Simulation summary

polar orthorhombic (Pca21) Hf0.5Zr0.5O2 with Ga on 12.5% of the cation sites and compensating vacancies on 3.12% of the O sites ((111) film at 0% biaxial strain, one quasi-random Hf14Zr14Ga4O62 cell, lowest unconstrained path found for polarization reversal in 32 formula units) was studied in LDA (remark: not checked against measurements), where its barrier height for polarization switching equals 64.8 meV per formula unit.
wurtzite AlN alloyed with Ga and Gd at 12.5% and 12.5% of the cation sites, respectively (stress-free, one quasi-random Al36Ga6Gd6N48 cell, lowest unconstrained path found for polarization reversal in 48 formula units) was studied in r2SCAN+rVV10 (remark: not checked against measurements), where its barrier height for polarization switching equals 69.1 meV per formula unit.
Within LDA, HfO$_2$:(Y,Ta) in the polar Pca2₁ phase, on 6.25% and 6.25% of cation sites respectively ((001) film at +2% biaxial strain, one quasi-random Hf28Y2Ta2O64 cell, lowest unconstrained path found for polarization reversal in 32 formula units) (remark: not checked against measurements; the path passes a structure below both polar states; its saddle is one of uniform reversal) is found to have a barrier height for polarization switching of 21.4 meV per formula unit.
polar o-HfO$_2$ with 6.25% of the cations replaced by Gd and 1.56% of the O sites left vacant as compensation ((111) film at -1% biaxial strain, one quasi-random Hf30Gd2O63 cell, uniform polarization reversal with oxygen crossing the cation planes, through Pbcm) was studied in LDA (remark: not checked against measurements), where its barrier height for polarization switching equals 152.9 meV per formula unit, its relative energy of the reversed state (initial state = 0, dopants not redistributed) equals 6.1 meV per formula unit and its spontaneous polarization P$_s$ (half the switched charge along c) equals 66.0 μC cm⁻².
Within LDA, wurtzite ZnO alloyed with Li and Y at 4.17% and 4.17% of the cation sites, respectively (stress-free, one quasi-random Zn44Li2Y2O48 cell, uniform polarization reversal through the layered hexagonal structure) (remark: not checked against measurements) is found to have a barrier height for polarization switching of 99.8 meV per formula unit, a relative energy of the reversed state (initial state = 0, dopants not redistributed) of -0.4 meV per formula unit and a spontaneous polarization P$_s$ (half the switched charge along c) of 84.5 μC cm⁻².
Within r2SCAN+rVV10, polar o-ZrO$_2$ with 6.25% of the cations replaced by Mg and 3.12% of the O sites left vacant as compensation ((001) film at +2% biaxial strain, one quasi-random Zr30Mg2O62 cell, uniform polarization reversal through the tetragonal structure) (remark: not checked against measurements; the tetragonal structure is distorted) is found to have a barrier height for polarization switching of 15.2 meV per formula unit, a relative energy of the reversed state (initial state = 0, dopants not redistributed) of 2.0 meV per formula unit and a spontaneous polarization P$_s$ (half the switched charge along c) of 37.9 μC cm⁻².
polar orthorhombic (Pca21) ZrO2 with Ce on 12.5% of the cation sites ((001) film at -2% biaxial strain, one quasi-random Zr28Ce4O64 cell, uniform polarization reversal with the polar and spacer layers swapping roles) was studied in PBEsol (remark: not checked against measurements), where its barrier height for polarization switching equals 19.9 meV per formula unit, its relative energy of the reversed state (initial state = 0, dopants not redistributed) equals 6.4 meV per formula unit and its spontaneous polarization P$_s$ (half the switched charge along c) equals 52.4 μC cm⁻².
Within LDA, Pca2₁ ZrO$_2$ ((011) film at -2% biaxial strain, uniform polarization reversal with oxygen crossing the cation planes, through Pbcm) (remark: not checked against measurements) is found to have a barrier height for polarization switching of 126.4 meV per formula unit and a spontaneous polarization P$_s$ (half the switched charge along c) of 65.1 μC cm⁻².
polar orthorhombic (Pca21) Hf0.5Zr0.5O2 with Ba on 3.12% of the cation sites and compensating vacancies on 1.56% of the O sites ((111) film at -1% biaxial strain, one quasi-random Zr16Hf15BaO63 cell, uniform polarization reversal with the polar and spacer layers swapping roles) was studied in r²SCAN (remark: not checked against measurements), where its barrier height for polarization switching equals 59.6 meV per formula unit, its relative energy of the reversed state (initial state = 0, dopants not redistributed) equals 31.6 meV per formula unit and its spontaneous polarization P$_s$ (half the switched charge along c) equals 48.5 μC cm⁻².
polar orthorhombic (Pca21) Hf$_{0.75}$Zr$_{0.25}$O$_2$ with Ge on 3.12% of the cation sites (stress-free, one quasi-random Hf23Zr8GeO64 cell, uniform polarization reversal with the polar and spacer layers swapping roles) was studied in r²SCAN (remark: not checked against measurements; another path to the same state is lower), where its barrier height for polarization switching equals 46.3 meV per formula unit.
ZrO$_2$:(Ge,Ce) in the polar Pca2₁ phase, on 3.12% and 3.12% of cation sites respectively (stress-free, one quasi-random Zr30GeCeO64 cell, uniform polarization reversal with the polar and spacer layers swapping roles) was studied in HSE06 on r2SCAN+rVV10 geometries (remark: not checked against measurements), where its barrier height for polarization switching equals 22.9 meV per formula unit.
Within LDA, ZrO$_2$:(Mg,Nb) in the polar Pca2₁ phase, on 6.25% and 12.5% of cation sites respectively (stress-free, one quasi-random Zr26Nb4Mg2O64 cell, uniform polarization reversal with oxygen crossing the cation planes, through Pbcm) (remark: not checked against measurements) is found to have a barrier height for polarization switching of 129.6 meV per formula unit, a relative energy of the reversed state (initial state = 0, dopants not redistributed) of 5.0 meV per formula unit and a spontaneous polarization P$_s$ (half the switched charge along c) of 67.8 μC cm⁻².